Calculations on thermal ALD of Rh on Rh(111) using Rh(Me-amd)(CO)₂ and N₂H₄ (doses: 10 Pa for 2 s then 100 Pa for 10 s, with 5 s purges, Me-amd: N,N'-dimethylacetamidinate) with a mean-field microkinetic model on r²SCAN+rVV10//rev-vdW-DF2 (worse than guessing on published processes) (remark: this model missed its lab check; the model has no sink for the precursor's carbon, so any that stays limits growth; the slab's lower magnetic state isn't used; self-limited growth; the cycles swing, perhaps falsely, and their mean is taken) yield a net Rh gain per ALD cycle at a substrate temperature of 300 °C of 3.3 atoms/nm².